Simulation summary

[PET-OMat-S (machine-learned potential)] In₃AlP₂Sb₂ [Fmm2], neutral In_Al center, 32-site supercell, all Δμ = 0 relative to the elemental phases: energy of formation = 0.47 eV
[rev-vdW-DF2] VWRh₆ [P-6m2], neutral Cᵢ center, 24-site supercell, all Δμ = 0 relative to the elemental phases (remark: doubtful: it includes the strain energy of another functional's geometry): energy of formation = 2.05 eV
[DFT (PBEsol)] WPd₆Zn [P4/mmm], neutral W_Zn center, 32-site supercell, all Δμ = 0 relative to the elemental phases: energy of formation = 2.56 eV
[DFT (r2SCAN)] In5GaP5Sb [Pmm2], neutral In vacancy (site 2 of 5), 24-atom cell, from the pure elements: energy of formation = 2.62 eV
[DFT (r2SCAN)] RhPd4 [R-3m], neutral N interstitial, 35-atom cell, Pd-rich: energy of formation = 1.06 eV
[DFT (r2SCAN)] Ba2Pt3PdGe4 [P-4m2], neutral Ge vacancy (site 3 of 3), 30-atom cell, from the pure elements: energy of formation = 1.14 eV
[r2SCAN+SOC] Rh2PtIn [P4/mmm], neutral Rh-on-In antisite, 32-atom cell, from the pure elements: energy of formation = 1.03 eV
[OFR2] SiGe [C2], neutral V_Si center (site 1 of 3), Ge-rich case, periodic cell with 30 atoms (remark: doubtful: it includes the strain energy of another functional's geometry): energy of formation = 3.29 eV
[PET-MAD-S 1.6 (machine-learned potential)] Si₂GeSn [P1], neutral Cuᵢ center, 32-site supercell, all Δμ = 0 relative to the elemental phases: energy of formation = 1.05 eV
[hybrid DFT (HSE06)] Nb₂Cr [I4/mmm], neutral Oᵢ center, Nb-rich case, periodic cell with 27 atoms (remark: doubtful: it includes the strain energy of another functional's geometry): energy of formation = -2.17 eV
[DFT (PBEsol)] Fe15Ni [Pm-3m], neutral Fe vacancy (site 1 of 4), 32-atom cell, Ni-rich: energy of formation = 2.01 eV
[BEEF-vdW] MoCoNi₂ [I4/mmm], neutral Hᵢ center, 36-site supercell, all Δμ = 0 relative to the elemental phases (remark: doubtful: it includes the strain energy of another functional's geometry): energy of formation = 0.42 eV
[DFT (r2SCAN)] VNbW₂O₁₀ [P4mm], neutral v_O center (next to 1 V and 1 W), 28-site supercell, all Δμ = 0 relative to the elemental phases: energy of formation = 3.52 eV
[PET-OMat-S (machine-learned potential)] Ba₄SrCa₃ [P4/mmm], neutral Sr_Ba center, 32-site supercell, all Δμ = 0 relative to the elemental phases: energy of formation = 0.01 eV
[MS0] La₂AgBi [P4/mmm], neutral Ag_La center, 32-site supercell, all Δμ = 0 relative to the elemental phases (remark: doubtful: it includes the strain energy of another functional's geometry): energy of formation = 1.34 eV
[DFT (r2SCAN)] MgY₂AlN [P4/mmm], neutral Mg_Y center, 40-site supercell, all Δμ = 0 relative to the elemental phases: energy of formation = 1.61 eV
[DFT (PBEsol)] Ga5N3P2 [R3m], neutral P-on-Ga antisite (site 3 of 5), 30-atom cell, from the pure elements (remark: doubtful: the cell's symmetry or starting geometry may have kept it from a lower structure): energy of formation = 1.39 eV
[DFT (r2SCAN)] Ru2GaP [P4/mmm], neutral Ru vacancy, 32-atom cell, from the pure elements: energy of formation = 1.37 eV
[hybrid DFT (HSE06)] Zr₂PdZn₂ [P4/mbm], neutral Zr_Zn center, 30-site supercell, all Δμ = 0 relative to the elemental phases (remark: doubtful: it includes the strain energy of another functional's geometry): energy of formation = 1.26 eV
[hybrid DFT (HSE06)] monoclinic sodium aluminum hexafluoride, neutral V_Na center (8-fold site), 40-site supercell, all Δμ = 0 relative to the elemental phases (remark: doubtful: it includes the strain energy of another functional's geometry): energy of formation = 7.89 eV
[DFT (PBEsol)] Zr2TiN [Immm], neutral C interstitial, 36-atom cell, from the pure elements: energy of formation = -1.83 eV
[DFT (PBEsol)] Sc₂In₃AlN₆ [Pmm2], neutral Sc_In center (site 3 of 3), 48-site supercell, all Δμ = 0 relative to the elemental phases: energy of formation = -4.76 eV
[r2SCAN+D3(BJ)] CaZnSi [P63/mmc], neutral Si vacancy, 54-atom cell, from the pure elements: energy of formation = 2.60 eV
[DFT (PBEsol)] ZrWGe [Pnma], neutral V_Ge center, 24-site supercell, all Δμ = 0 relative to the elemental phases: energy of formation = 3.73 eV